Computed values

We ran r2SCAN+U on NaBa2Fe3O7 (space group P-421m) and found that its net spin moment is 0.00 μB per atom.
When CrRuO5 (space group Pnma) is calculated with r2SCAN+rVV10, the net spin moment is 0.00 μB per atom.
When wurtzite beryllium telluride is calculated with r2SCAN+rVV10, the net spin moment is 0.00 μB per atom.
We ran r2SCAN meta-GGA on SrZn2MoN4 (space group P4/nmm) and found that its net spin moment is 0.00 μB per atom.
When BaIr2O5 (space group C2/m) is calculated with r2SCAN meta-GGA (remark: the magnetic order is undecided), the net spin moment is 0.02 μB per atom.
When BaCr2Te4 (space group R-3m) is calculated with r2SCAN meta-GGA (remark: the magnetic order is undecided), the net spin moment is 0.86 μB per atom.
When Cs3FeI3Br2F (space group Pc) is calculated with r2SCAN+U, the net spin moment is 0.00 μB per atom.
When Pd2AuGaO5 (space group P21/m) is calculated with r2SCAN+rVV10, the net spin moment is 0.00 μB per atom.
When CaNiN2 (space group Amm2) is calculated with r2SCAN meta-GGA, the net spin moment is 0.00 μB per atom.
When Lu2In3P5 (space group R-3m) is calculated with r2SCAN+rVV10, the net spin moment is 0.00 μB per atom.
We ran r2SCAN meta-GGA on LaW2N3 (space group I4/mmm) and found that its net spin moment is 0.00 μB per atom.
We ran r2SCAN+rVV10 on RhVS3 (space group P2/m) and found that its net spin moment is 0.00 μB per atom.
We ran r2SCAN meta-GGA on MgGaCl3 (space group R-3c) and found that its net spin moment is 0.00 μB per atom.
When WRh3As5 (space group Pnma) is calculated with r2SCAN+rVV10, the net spin moment is 0.00 μB per atom.
We ran r2SCAN meta-GGA on Ba2HfNbTe6 (space group P2/m) and found that its net spin moment is 0.00 μB per atom.
We ran r2SCAN+rVV10 on CuSb2 (space group Pa-3) and found that its net spin moment is 0.00 μB per atom.
We ran r2SCAN meta-GGA on NiGa3O3 (space group P-3m1) and found that its net spin moment is 0.00 μB per atom.
When Bi2Mg8Te5 (space group I-4m2) is calculated with r2SCAN+rVV10, the net spin moment is 0.00 μB per atom.
When InNbO3 (space group Cc) is calculated with r2SCAN meta-GGA, the net spin moment is 0.00 μB per atom.
When BaMn3FeF11 (space group P63) is calculated with r2SCAN meta-GGA, the net spin moment is 0.62 μB per atom.
We ran r2SCAN meta-GGA on 2H-barium nickelate (space group P63/mmc) and found that its net spin moment is 0.00 μB per atom.
When V3O4 (space group I41md) is calculated with HSE06 hybrid DFT, the net spin moment is 0.00 μB per atom.
When Li4Hg2O3 (space group C2/m) is calculated with r2SCAN meta-GGA, the net spin moment is 0.00 μB per atom.
We ran r2SCAN+rVV10 on CsAu3Sn (space group Pm-3m) and found that its net spin moment is 0.00 μB per atom.
We ran HSE06+D3 on (C2N2)(Cl2) (space group R-3m) and found that its net spin moment is 0.00 μB per atom.
When Rb2CaSc2Te5 (space group R3m) is calculated with r2SCAN meta-GGA, the net spin moment is 0.00 μB per atom.
We ran r2SCAN meta-GGA on Co2CuGa4 (space group P4/mmm) and found that its net spin moment is 0.00 μB per atom.
When K2P7I11 (space group P1) is calculated with r2SCAN+rVV10, the net spin moment is 0.00 μB per atom.
We ran r2SCAN+rVV10 on CoGeNS2 (space group C2/m) and found that its net spin moment is 0.00 μB per atom.
We ran r2SCAN meta-GGA on CaAgO2 (space group C2/m) and found that its net spin moment is 0.00 μB per atom.
When Sr2VO4F (space group P21/c) is calculated with r2SCAN meta-GGA, the net spin moment is 0.00 μB per atom.
When BiIrO3 (space group Pn-3) is calculated with r2SCAN+rVV10, the net spin moment is 0.00 μB per atom.